When C₅Ta₂Zr₃ [No. 166] is calculated with r2SCAN, the formation energy is -0.91 eV per atom.

When SiV₅ [No. 65] is calculated with r2SCAN (remark: the magnetic order is undecided), the magnetic moment per atom is 0.00 μ_B/atom.